DFT results

HSE06 predicts that a (100)-oriented film of BiHfMg (~11 Å thick ({110} of the parent tetragonal lattice), outermost Mg replaced by Cd) has a work function of 4.08 eV.